Computed values

orthorhombic Hf0.5Zr0.5O2 capacitor with W(001) electrodes and 6.0 excess oxygen atoms per nm², Hf atom (bonded to 7 O at 2.09 to 2.27 Å; 2.3 Å from the defect's centre; 2.8 Å into the orthorhombic Hf0.5Zr0.5O2 from the electrode's outer plane that the polarization points away from) at an O vacancy (3.9 Å into the orthorhombic Hf0.5Zr0.5O2 from the electrode's outer plane that the polarization points away from) in a stack by LAK ΔSCF on r²SCAN geometries (remark: atoms' shifts narrowly missed their lab check; one small model of the interface; the stack has a lower, rebuilt form; includes a wider rearrangement of the stack; a final state screened by an electron from the metal, up to 1 eV under the poorly screened one; the oxide's binding energies are probably too high) -> Hf 4f binding energy relative to gas-phase HfF4 (solid referenced to the Fermi level, gas to the vacuum level) -8.46 eV
Zr (P63/mmc, #194), O at a vacancy trap site, equilibrium vacancies, 1 bar O2, compound formation excluded by r²SCAN+rVV10 on rescaled r²SCAN geometries (remark: not checked against measurements; a site further from the vacancy may bind it more; beyond the dilute limit, so only a formal value) -> log10 of the oxygen solubility (atoms per host atom) at 100 °C 46.7, log10 of the oxygen solubility (atoms per host atom) at 400 °C 24.2, log10 of the oxygen solubility (atoms per host atom) at 800 °C 13.9
PdSc2 (Fd-3m, #227), r2SCAN-relaxed structure by r²SCAN + Boltzmann transport with a constant mean free path (remark: this method missed its lab check; it has a gap, or nearly one, in some functional, so may be no metal; the bands' parts of the mean Hall coefficient nearly cancel, so unequal scattering could change even its sign) -> low-field Hall coefficient R0 at T = 295 K 1.66 ×10⁻¹⁰ m³/C
missing oxygen atom in amorphous In-Zn oxide with an In-to-Zn atomic ratio of 5:1, averaged over samples by r²SCAN + transition-state theory (remark: a learned potential made the glass; not checked against measurements) -> base-10 logarithm of the defect diffusivity in cm²/s at 100 °C, Fermi energy at the conduction band edge, with trapping at charge 0 -16.9, base-10 logarithm of the defect diffusivity in cm²/s at 200 °C, Fermi energy at the conduction band edge, with trapping at charge 0 -13.6, base-10 logarithm of the defect diffusivity in cm²/s at 300 °C, Fermi energy at the conduction band edge, with trapping at charge 0 -11.5, base-10 logarithm of the defect diffusivity in cm²/s at 400 °C, Fermi energy at the conduction band edge, with trapping at charge 0 -10.0